Crystal & Space group & System & Functional & Result & experiment \\
\hline
sodium uranium oxide Na$_{4}$UO$_{5}$ & I4/m & substitutional vanadium on the U site, 1 of 4 replaced & HSE06 hybrid DFT & calculated widest gap near the Fermi level 2.367 eV; calculated gap between filled and empty levels 1.555 eV; net spin moment of the cell 1 μB; largest spin moment on one atom 0.260 μB & - \\
Cs$_{2}$TaSBr$_{5}$ & I4mm & Cl$_{\mathrm{Br}}$ (site 2 of 2), 1 of 20 replaced & CAM-B3LYP & calculated widest gap near the Fermi level 5.828 eV; calculated gap between filled and empty levels 5.828 eV & - \\
hafnium titanium platinum antimonide HfTi$_{2}$Pt$_{4}$Sb$_{4}$ & I$\bar{4}$2m & Zr$_{\mathrm{Ti}}$, 1 of 8 replaced & HISS & calculated widest gap near the Fermi level 1.487 eV; calculated gap between filled and empty levels 1.487 eV & - \\
Mg$_{2}$SiO$_{4}$ & P$\bar{3}$m1 & Sn$_{\mathrm{Si}}$, doped with 12.5% tin & r2SCAN meta-GGA & calculated widest gap near the Fermi level 4.584 eV; calculated gap between filled and empty levels 4.584 eV & undoped Mg2SiO4 (forsterite, Pnma): band gap 8.7 eV (300 K, normal-incidence specular reflectance) \\